DFT results

Calculations on a surface O atom (bonded to H and Si, and to Zr of the adsorbate; 0.1 Å above the adsorbate-free surface's top heavy atom) beside the adsorbed product of the step O-Zr(NMe2)3* + H → O-Zr(NMe2)2(NMeCH2)* + H2 (earlier: Zr(NMe2)4 binds at O-H and loses NMe2 as HNMe2) on α-cristobalite SiO2(101) with 4.9 Q³ silanols/nm² (adsorbed at a surface density of 0.61 × 10¹⁴ per cm²) with r2SCAN ΔSCF on r2SCAN+rVV10 geometries (remark: its lab check passed, but had no case like this; the product may have lower forms) yield a binding energy Eb of the oxygen 1s level with respect to the vacuum level of the surface without adsorbates (calibrated to one measured line) of 538.99 eV, an O 1s BE shift from the substrate signal of 1.01 eV, an O 1s BE shift from the substrate line (initial-state part only) of 0.92 eV and a screening component of the substrate-referenced oxygen 1s binding-energy shift of 0.09 eV.

Calculations on a surface O atom (bonded to Hf, and to Zr of the adsorbate; accepting an H bond from O; level with the adsorbate-free surface's top heavy atom) beside the adsorbed product of the step O-H* + ZrCp(NMe2)3 → O-Zr(C5H5)(NMe2)2* + HNMe2 on hydroxylated monoclinic HfO2 (-111) facet with 2.3 terminal OH and 2.3 μ-OH groups per nm² (adsorbed at a surface density of 0.76 × 10¹⁴ per cm²) with r2SCAN ΔSCF on r2SCAN+rVV10 geometries (remark: its lab check passed, but had no case like this; the product may have lower forms) yield a binding energy Eb of the oxygen 1s level with respect to the vacuum level of the surface without adsorbates (calibrated to one measured line) of 534.72 eV, an O 1s BE shift from the substrate signal of -0.49 eV, an O 1s BE shift from the substrate line (initial-state part only) of -0.39 eV and a screening component of the substrate-referenced oxygen 1s binding-energy shift of -0.10 eV.